First-principles data

compound, symmetry, case, functional, result
hexagonal Co3N, -, (0001) surface, r2SCAN, electron work function 5.21 eV
triclinic Li3V5O10, P-1, -, r²SCAN+U, V/N 10.1 Å³/atom
orthorhombic Hf4C3O, Cmmm, -, r2SCAN, elastic shear modulus 179 GPa; E 430 GPa
cubic Li2RhGa, F-43m, -, "a learned potential, quasi-harmonic to first order, on a structure that the potential relaxed and DFT didn't", "α_c (300 K, MLIP) 15.2 ppm/K"
Y3CuSiS7, P63, (11-21) surface, r2SCAN, surface energy 0.76 J/m²
V2CAs MAX phase, -, element: V, "r²SCAN, initial state alone", average vanadium 2p3/2 XPS binding energy (initial-state estimate) 513.25 eV; range of initial-state V 2p3/2 binding energies across sites 0.00 eV
CuPt-ordered Ga2AsP, R3m, -, r2SCAN, bulk modulus K 80 GPa
tetragonal Mn4FeAl5, P4/mmm, -, r2SCAN, largest atom-resolved magnetic moment 3.15 μB; saturation magnetization 0.00 T; Fermi-level spin polarization magnitude 0.00 %; energy change from FM to the most stable non-FM ordering -40 meV per magnetic atom
monoclinic CuGe2P3, Cc, -, r2SCAN, total magnetic moment per atom 0.00 Bohr magnetons per atom
cubic WFe15, Pm-3m, -, r2SCAN, total magnetic moment per atom 2.25 Bohr magnetons per atom
orthorhombic Sc2CuS, Cmcm, -, r2SCAN, total magnetic moment per atom 0.00 Bohr magnetons per atom
tetragonal Ba3Gd2O7, I4/mmm, -, r2SCAN, V/N 17.8 Å³/atom